Formula & Space group & System & Theory & Remark & Result \\
\hline
tetragonal MgHgSn$_2$P$_4$ (magnesium mercury tin phosphide) & I$\bar{4}$ & uniaxially strained by -0.8% along [001] & PBEsol & without LO-TO splitting & highest optical phonon frequency at Γ 362 1/cm \\
trigonal HgCd$_3$S$_2$Te$_2$ & P3m1 & uniaxially strained by +1% along [0001] & r2SCAN & without LO-TO splitting & highest optical phonon frequency at Γ 272 1/cm \\
cubic Lu$_4$O (lutetium oxide) & Pm$\bar{3}$m & - & MACE-MPA-0 (machine-learned potential) & - & incompressibility 61 GPa \\
tetragonal Pb$_4$CGe$_3$ & P$\bar{4}$m2 & +3% biaxial strain parallel to (001), zero out-of-plane strain & HSE06 & - & lowest zone-center optical phonon frequency (negative if imaginary) 32.67 1/cm \\